DFT results

Task: estimate the HSE result for rhombohedral ordered In₁.₅Al₀.₅O₃ [R3̄].
Answer: volume 11.8 Å3/atom

Task: estimate the r²SCAN result for Ba2B2O5 [P21].
Answer: enthalpy of formation -2.97 eV per atom

Task: estimate the r²SCAN result for orthorhombic VCr₂B₄ [Immm] (non-spin-polarized).
Answer: crystallographic density Dx 5.87 g/cc, crystal binding energy relative to isolated atoms 5.77 eV per atom and density of states at the Fermi level 0.568 per eV per atom

Q: What does r2SCAN, averaged at 300 K, over all directions give for tetragonal ZnSiTeO₆ [P4₂nm]?
A: The mean hole effective mass mh* is 1.72 m_e.

Task: estimate the r²SCAN result for orthorhombic TaVCo [Amm2].
Answer: maximum magnetic moment on an individual atom 1.41 Bohr magnetons, volume magnetization μ0M 0.00 T, absolute spin polarisation at the Fermi level 0.00 % and min(E_non-FM) − EFM -12 meV per magnetic atom

Task: estimate the r²SCAN result for monoclinic lead pyrotantalate (Pb₂Ta₂O₇) [P2/c].
Answer: volume 14.4 Å3/atom

Task: estimate the r²SCAN result for cubic Co₂₁Cu₆Al₂₃Si₄ [P4̄3m] (remark: the magnetic order is undecided).
Answer: maximum magnetic moment on an individual atom 0.86 Bohr magnetons, volume magnetization μ0M 0.23 T and absolute spin polarisation at the Fermi level 9 %

Task: estimate the r²SCAN result for the (303̄1) surface of hexagonal Zr₃Ni₂Si₃ [P6̄2m] (non-spin-polarized).
Answer: workfunction 3.75 eV

Task: estimate the r²SCAN result for orthorhombic WCoB₃ [Cmcm].
Answer: enthalpy of formation -0.20 eV per atom

Q: What does HSE06, of the electrons alone, at long wavelengths give for ThZr2O6 [C2/m]?
A: The birefringence magnitude is 0.077 and the refractive index n is 1.980.

Q: What does r²SCAN give for the (011̄8) surface of rhombohedral Zr₅C₃S₂ [R3̄m]?
A: The workfunction is 3.26 eV.

Task: estimate the r²SCAN result for Hf4Cu3Bi [Cmcm] (no spin).
Answer: crystallographic density Dx 11.68 g/cc, crystal binding energy relative to isolated atoms 5.09 eV per atom and density of states at the Fermi level 0.493 per eV per atom

Q: What does r²SCAN give for orthorhombic CaRhO₃ [Pnma] (remark: the magnetic order is undecided)?
A: The net magnetization is 0.00 μ_B/atom.

Task: estimate the r²SCAN result for orthorhombic NiBi₃ [Pnma].
Answer: crystallographic density Dx 10.31 g/cc, crystal binding energy relative to isolated atoms 2.85 eV per atom and density of states at the Fermi level 0.579 per eV per atom
Measurements on it find a density of 10.9 g/cm³ (single crystal, X-ray density, X-ray diffraction).

Task: estimate the r2SCAN+rVV10 result for tetragonal RbSnGeSiP₃ [I4/m].
Answer: enthalpy of formation -0.27 eV per atom

Task: estimate the r²SCAN result for the (211) surface of Ta3Si2 [I-42m].
Answer: γ_surf 2.29 J/m2

Q: What does HSE give for trigonal W₇Sb₈Se₁₄ [P3]?
A: The theoretical band gap is 0.89 eV.

Q: What does r2SCAN+rVV10 give for orthorhombic Zn₃Se₂S [Cmc2₁]?
A: The enthalpy of formation is -0.87 eV per atom.

Q: What does HSE give for orthorhombic Zr₃GeO₈ [Fmm2]?
A: The theoretical min. direct gap is 5.52 eV and the theoretical band gap with SOC is 5.35 eV.

Q: What does HSE give for monoclinic NaInGeSe₄ [P2₁]?
A: The theoretical min. direct gap is 2.46 eV and the theoretical band gap with SOC is 2.42 eV.

Q: What does r2SCAN+rVV10 give for tetragonal AIS (AgInS₂) [P4̄m2]?
A: The enthalpy of formation is -0.54 eV per atom.

Q: What does r²SCAN give for α-titanium?
A: The compression modulus is 117 GPa.
Measurements on it find a bulk modulus of 108 GPa (hcp).

Task: estimate the r²SCAN result for half-Heusler ThPtSn.
Answer: crystallographic density Dx 11.55 g/cc, formation energy ΔEcp relative to the most competing phases -110 meV per atom and crystal binding energy relative to isolated atoms 6.14 eV per atom

Q: What does r²SCAN give for orthorhombic Gd₂WO₆ [P2₁2₁2₁]?
A: The volume is 13.4 Å3/atom.

Task: estimate the r²SCAN result for TaAg2Al5 [Pmma].
Answer: net magnetization 0.00 μ_B/atom

Task: estimate the r²SCAN result for trigonal ZnZrSe₂S [P3̄m1].
Answer: volume 24.7 Å3/atom

Q: What does r²SCAN give for orthorhombic Ta₂S [Pbcm]?
A: The compression modulus is 159 GPa.

Q: What does r²SCAN give for rhombohedral Ta₇Nb₁₂N₂₀ [R3̄m]?
A: The crystallographic density Dx is 10.45 g/cc, the formation energy ΔEcp relative to the most competing phases is 43 meV per atom, the crystal binding energy relative to isolated atoms is 7.16 eV per atom and the density of states at the Fermi level is 0.20 per eV per atom.

Q: What does r²SCAN give for orthorhombic HfZr₂N [Cmc2₁]?
A: The compression modulus is 139 GPa.

Q: What does r²SCAN give for trigonal Ta₁₂C₁₁Sb [P3̄m1]?
A: The volume is 11.9 Å3/atom.

Task: estimate the r2SCANh result for hexagonal Al₃BC [P6₃/mmc].
Answer: theoretical min. direct gap 2.45 eV, crystallographic density Dx 2.87 g/cc and formation energy ΔEcp relative to the most competing phases 7 meV per atom

Q: What does derived from a search for surface states (r2SCAN) give for SrHfN2 [P4/nmm]?
A: The surface-to-bulk band gap ratio (semilocal DFT) is 82 %.